DFT results

Crystal & System & Functional & Remark & Harmonic free energy of adsorption at 10 Pa (200 °C) [eV] & Harmonic free energy of adsorption at 10 Pa (300 °C) [eV] & Harmonic free energy of adsorption at 10 Pa (400 °C) [eV] \\
\hline
AlBr on Al-terminated D0₂₃-ZrAl$_{3}$(110) & - & optB88-vdW//rev-vdW-DF2 & the same calculation in rev-vdW-DF2 missed its lab check on binding energies; some starts fell apart, so it may be short-lived & -0.63 & -0.39 & -0.16 \\
cyclo[CH(CH3)CH2CH2CH2CH2] adsorbed on Rh(100) & - & r2SCAN+rVV10//rev-vdW-DF2 & the same calculation in rev-vdW-DF2 missed its lab check on binding energies & 0.20 & 0.45 & 0.70 \\
Al(iPr-amd)Cl2 adsorbed on Al/Cu-terminated η2-CuAl(001) (axes b < c < a) & iPr-amd: N,N'-diisopropylacetamidinate & optB88-vdW//rev-vdW-DF2 & the same calculation in rev-vdW-DF2 missed its lab check on binding energies & -0.30 & 0.01 & 0.32 \\
Ru(chd)(CO)3 adsorbed on Al/Ru-terminated RuAl(110) & chd: 1,3-cyclohexadiene & optB88-vdW//rev-vdW-DF2 & the same calculation in rev-vdW-DF2 missed its lab check on binding energies & -1.94 & -1.60 & -1.27 \\
SiCl3F adsorbed on Co/Si-terminated CoSi2(110) & - & rev-vdW-DF2 & this method missed its lab check on binding energies & 0.80 & 1.04 & 1.27 \\